First-principles data

## monoclinic CuAl<sub>7</sub> in C2/m
DFT-LDA results
density of electronic states g(E) within roughly 0.4 eV on either side of the Fermi level: 0.367 states/eV per atom

## tetragonal Na<sub>2</sub>Re<sub>2</sub>AsP in P4mm, neutral antisite Re on the Na sublattice (ReNa) (next to 4 As, 4 Na, 1 P and 4 Re), under +3% of biaxial strain in the (001) plane, 24-atom cell
DFT (PBE) results
density of electronic states g(E) within roughly 0.4 eV on either side of the Fermi level: 0.589 states/eV per atom

## orthorhombic W<sub>2</sub>MoGe<sub>2</sub>Si<sub>4</sub> in Fmm2, neutral antisite Ge on the Si sublattice (GeSi) (next to 1 Ge, 3 Mo, 4 Si and 2 W), 27-atom cell
DFT (PBEsol) results
density of electronic states g(E) within roughly 0.4 eV on either side of the Fermi level: 0.173 states/eV per atom

## monoclinic Zr<sub>2</sub>Ta<sub>5</sub>C<sub>7</sub> in C2/m
r2SCAN meta-GGA results
density of electronic states g(E) within roughly 0.4 eV on either side of the Fermi level: 0.281 states/eV per atom

## Mn2CoNiSb2 in R3m, Bi substituting for Sb (next to 3 Co and 1 Ni), 1 in 8
DFT (PBEsol) results
density of electronic states g(E) within roughly 0.4 eV on either side of the Fermi level: 0.416 states/eV per atom
spin polarization ratio near the Fermi energy: 75.53 %
total spin magnetic moment of the cell: 28 Bohr magnetons
highest spin moment of any atom: 3.429 Bohr magnetons

## orthorhombic RuCu<sub>2</sub>Al<sub>6</sub> in Cmmm
DFT (PBEsol) results
density of electronic states g(E) within roughly 0.4 eV on either side of the Fermi level: 0.440 states/eV per atom

## triclinic Ta<sub>5</sub>NbC<sub>3</sub> in P1
r2SCAN meta-GGA results
density of electronic states g(E) within roughly 0.4 eV on either side of the Fermi level: 0.256 states/eV per atom

## L10 PdPt in P4/mmm, neutral O interstitial, 32-atom cell
r2SCAN+D3(BJ)-ATM results
remark: doubtful
density of electronic states g(E) within roughly 0.4 eV on either side of the Fermi level: 1.312 states/eV per atom

## Ta3NbC4 in I4/mmm, neutral Ta vacancy (site 2 of 2), 32-atom cell
DFT (PBEsol) results
density of electronic states g(E) within roughly 0.4 eV on either side of the Fermi level: 0.304 states/eV per atom

## trigonal TiPt<sub>2</sub>S<sub>2</sub>Se<sub>4</sub> in P3m1, neutral antisite Ti on the Pt sublattice (TiPt) (next to 3 S and 3 Se), 36-atom cell
PBE+D3(BJ) results
density of electronic states g(E) within roughly 0.4 eV on either side of the Fermi level: 0.351 states/eV per atom

## trigonal HfPt<sub>2</sub>SeTe<sub>5</sub> in P3m1, substitutional Bi on the Te site (BiTe) (site 4 of 5), 1 in 20
optB88-vdW results
density of electronic states g(E) within roughly 0.4 eV on either side of the Fermi level: 0.316 states/eV per atom

## orthorhombic ruthenium diboride (RuB<sub>2</sub>) in Pmmn, neutral Ru vacancy defect (VRu), 24-atom cell
r2SCAN+rVV10 results
density of electronic states g(E) within roughly 0.4 eV on either side of the Fermi level: 0.240 states/eV per atom